[RPBE//rev-vdW-DF2] elementary step CH3CH(CH3)NH2* + * → CH3CH(CH3)NH* + H* on NiAl(100) with Al termination (remark: not checked against measurements): reaction energy at infinite separation of the adsorbed species = -0.80 eV
[r2SCAN] amorphous indium gallium zinc oxide with an atomic ratio of In:Ga:Zn = 4:1:1, 12 non-hydroxyl O atoms (those within 4 Å of the defect) at interstitial H (charge -1; as a hydroxyl; nearest metals In at 2.6 Å, In at 2.7 Å, In at 2.7 Å, In at 3.0 Å and In at 3.1 Å) (remark: not checked against measurements; a learned potential made the glass; it may ionize in a larger cell; metals trap two of the electrons, and in HSE06 such forms are almost never as stable as charge +1; without the cell's charged background, about 0.2 eV higher per unit of positive charge): initial-state ⟨EB(defect) − EB(no defect)⟩ for the O 1s level of the same atoms = -0.11 eV
[PBEsol on r²SCAN geometries] Cl-covered monoclinic HfO2(-111) with 2.3 terminal (on-top) and 6.9 bridging Cl per nm², recoil ejection of O from the surface, kick 25° from the outward normal at a random open azimuth to the O atom with 3 O-Hf bonds to the surface, 2.20 Å below the highest atom, 1.31 nm² cell at 0 K (remark: not checked against measurements): energy required to fully detach neutral O without re-optimisation of any atomic positions = 9.50 eV
[r2SCAN] cubic O3Y2, complex of a substitutional silicon impurity at the yttrium site and a hydrogen interstitial defect, charge +2, C1 symmetry, local vibrational mode: the highest of 7, mainly a stretch of O-H (remark: rough, as the stretch pulls hard on its neighbours): Δω_harm (H→D at the defect) = -898.3 1/cm, harmonic frequency ratio r = ω(H)/ω(D) for deuterium substitution of the defect's hydrogen = 1.374, change in harmonic vibrational frequency on ¹⁸O labelling of one ¹⁶O lying 0.99 Å from the H of the defect = -10.6 1/cm
[optB88-vdW//rev-vdW-DF2] the reaction Al(iPr-amd)I2* → AlI2* + iPr-amd* on Al/Cu-terminated θ-CuAl2(101), iPr-amd: N,N'-diisopropylacetamidinate (remark: this method puts whole depositions too far uphill): reaction energy at infinite separation of the adsorbed species = 0.22 eV
[r²SCAN+rVV10] amorphous-phase Al3O3N, reaction Al-O + NH3 → Al-NH2 + H-O of one molecule with one Al-O bond, at one 1.77 Å bond picked as typical, with the attacked Al bonded to 3 O and 1 N, and the leaving O to 3 Al at angles of 112° and 114° to the bond, at the transition state (remark: a learned potential made the glass; other bonds change too; the attacked bond doesn't fully break; a higher saddle may lie on the way): Bader charge on the attacked Al atom = 2.48 e, Bader charge on the leaving O atom = -1.49 e, Bader charge of the molecule-derived N = -1.69 e, Bader charge of the transferred hydrogen = 0.56 e
[rev-vdW-DF2] alpha-cristobalite SiO2 (101) surface carrying 4.9 × 10¹⁴ single silanols/cm², band of the Hf-O stretch of O bonded to C and Hf (mixed with the O-C stretch of CH3 bonded to O; 2 modes per cell) at the reacting site before the step O-Hf(OMe)3* + H2S → O-Hf(OMe)2(SH)* + MeOH (earlier: Hf(OMe)4 monomer binds at O-H and loses OMe as MeOH), simulation cell of 1.6 nm²: mean bond length ⟨r⟩ of the stretching bonds = 1.963 Å
[optB88-vdW//rev-vdW-DF2] SiBr3Cl* → SiBr3* + Cl* elementary reaction on Si-terminated ZrSi2 ((021) facet, axes c < a < b) (remark: not checked against measurements): reaction energy at infinite separation of the adsorbed species = -1.66 eV
[r²SCAN+rVV10] bare wurtzite ZnO(10-10), C atom (in C3H9Si; bonded to 3 H and Si; C-Si 1.88 Å) of reacted SiMe3Cl (split into C3H9Si (on O) and Cl (on Zn)), coverage 0.75 per nm² (remark: other products may be lower): minimum bond distance r_min(C–H) = 1.09 Å, length of the longest carbon–hydrogen bond = 1.10 Å, height h above the top non-H atom of the adsorbate-free slab = 2.0 Å
[RPBE] Zr diffusion in bulk fcc Al (remark: the same calculation in r2SCAN missed its lab check): relative energy of substitutional Zr, referenced to the most stable Zr state there = 0.00 eV, relative energy of the substitutional Zr–vacancy pair on Al sites, referenced to the most stable Zr state there = 0.54 eV
[r²SCAN with HSE06 band edges] CaF2 (Fm-3m), substitutional zirconium impurity at the calcium site, at the chemical-potential limit giving the lowest formation energy, Δμ(Zr) = 0 eV, Δμ(Ca) = -2.43 eV (elemental references) (remark: not checked against measurements): formation energy E_f of the defect with charge -1 for a Fermi level at the top of the valence band = 10.52 eV, formation energy E_f of the defect with charge -2 for a Fermi level at the top of the valence band = 19.41 eV
[LDA on PBEsol geometries] AlRu (Pm-3m), random distribution of Zn on the Ru sublattice, Ru-site fraction 6%, overall site fraction 2.8/100: electronic density of states at the Fermi energy, N(EF) = 0.72 states/(eV atom)
[r²SCAN molecular dynamics] (0001)-oriented beta-Si3N4 with 6.0 OH plus 6.0 NH per nm² of surface, one impact of a neutral 50 eV Ar atom, incident along the normal, on a line that passes 1.51 Å from H 1.1 Å above the top and 0.44 Å from H 0.5 Å above the top, slab at 0 K (remark: not checked against measurements; one trajectory, not a mean): outgoing kinetic energy of the scattered argon projectile = 6.02 eV, E_f/Ei of the scattered Ar = 12.0 %, final polar angle of the scattered Ar atom relative to the surface normal = 10 degrees, lab-frame scattering angle of reflected Ar w.r.t. its incident direction = 170 degrees
[ωB97M-V//ωB97X-D3(BJ)] the gas-phase ligand exchange Hf(N(CH3)2)4 + SiH2I2 → Hf(N(CH3)2)3I + SiH2IN(CH3)2 (remark: not checked against measurements): enthalpy of activation at 298 K (singlet pathway, from separated reactants) = -21.0 kJ/mol
[r²SCAN+rVV10] w-ZnS, stress-free, uniform polarization reversal through the layered hexagonal structure (remark: this method missed its lab check; real films switch at far lower fields): forward-switching intrinsic Ec, from the steepest gradient of the energy–polarization path = 34.1 MV/cm, ideal coercive field from the steepest point of the switching energy profile, backward = 33.9 MV/cm
[HSE06 on r²SCAN+rVV10 geometries] unsupported 2-cation-layer Hf0.5Zr0.5O2 (001) slab cleaved from the monoclinic P21/c phase, layer-by-layer Hf/Zr alternation, 2 O per surface exchanged for F (2 F per O) in a 27 Å² cell (remark: not checked against measurements; the k-mesh can miss a band edge): electron affinity Eea of the termination with the higher vacuum energy = 4.05 eV, electron affinity of the surface with the lower vacuum level = 4.00 eV
[HSE06 on r²SCAN+rVV10 geometries] (Sr, Hf) co-doped layered hexagonal AlN with 12.5% Sr and 12.5% Hf on the cation sites, layers held flat, zero pressure, one Al36Sr6Hf6N48 SQS (remark: not checked against measurements): valence-band-edge shift from the wurtzite phase, referenced to the anions = -0.38 eV, conduction band edge position relative to the wurtzite conduction band edge, aligned at the anions = 0.24 eV
[PBEsol] hydroxylated α-Al2O3(0001) with a bridging OH density of 15.3 nm⁻², band of the Hf-O stretch of O bonded to two Al and Hf (mixed with the Al-O stretch of O bonded to two Al and Hf; one mode per cell) at the reacting site after the step O-H* + HfBr4 → O-HfBr3* + HBr, simulation cell of 1.4 nm² (remark: the product may have lower forms): mean bond length ⟨r⟩ of the stretching bonds = 1.970 Å
[HSE06] zinc-blende GaP (F-43m), substitutional osmium impurity at the gallium site, charge 0, spin 1/2, about C3v symmetry, nucleus: Ga with 4 P at 2.36 to 2.37 Å, 3.93 Å from the atom with the most spin, mean of 3 alike (remark: the isotropic part lacks core polarization): ⁶⁹Ga isotropic hyperfine coupling = 197 MHz, ⁶⁹Ga anisotropic hyperfine parameter b (A∥ = a + 2b) = 9.35 MHz
[RPBE//r²SCAN+rVV10] clean (10-10) face of InN, reaction C3H8(g) → CH(CH3)2* + H* (dissociative adsorption; CH(CH3)2 goes to the In atom and H to the N atom) at two bonded surface atoms (bare In and bare N), surface supercell of 1.61 nm² (remark: not checked against measurements): E_ads of the unreacted molecule (negative = bound) = 0.28 eV, energy of reaction, from isolated reactants to product = -0.86 eV
[PBEsol] a-InGaZnO4 with 6.9 surface OH sites per nm², band of the umbrella of CH3 bonded to C (mixed with the wag of CH2 bonded to C and O; 3 modes per cell) at the reacting site after the step O-H* + Si(OEt)4 → O-Si(OEt)3* + EtOH, simulation cell of 1.2 nm² (remark: not checked against measurements; one small patch, and a learned potential made the glass; the product may have lower forms; rough, from few k-points): total in-plane IR intensity per cell (both components added) = 41 km/mol
[LAK with a full core hole on r²SCAN geometries] a-GaZnO (Ga:Zn = 5:1), O atom (neighbours Ga at 1.83 Å (which has 4 O), Ga at 1.87 Å (4 O), Ga at 1.99 Å (5 O)), quenched, defect-free, sample ID 4, 1 eV broadening applied, energy calibrant: measured ZnO peak (remark: such values missed their lab check; a learned potential made the glass): position of the 5th of 5 absorption peaks at the O K edge = 544.3 eV
[harmonic transition-state theory on r²SCAN+rVV10//rev-vdW-DF2] adsorbed Al(CH3)3 splitting into adsorbed Al(CH3)2 and adsorbed CH3 on the Al-terminated (110) facet of Al3Ta, precovered with 8.6 CH3O nm⁻², A = 1.4 nm² (remark: the same calculation in rev-vdW-DF2 missed its lab check on clean surfaces' barriers; an adsorbed state may be short-lived; the layer has a lower arrangement that the search missed; the saddle has no imaginary mode on a rigid slab; the surface itself rearranges; the layer rearranges into a higher form than its reference, and a lower one may exist; getting through the layer probably has a higher barrier): log10 k_fwd (s⁻¹) at 200 °C = -15.1, log10 k_fwd (s⁻¹) at 300 °C = -11.1, log10 k_fwd (s⁻¹) at 400 °C = -8.2
[RPBE//rev-vdW-DF2] decomposition of surface-bound CH3CH(CH3)OH to surface-bound CH3C(CH3)OH and H on Mo(110) with 3.6 coadsorbed PF3 per nm², A = 1.12 nm² (remark: any barrier to entering the layer is left out): energy of the activated complex relative to the reactant in the gas phase = 1.16 eV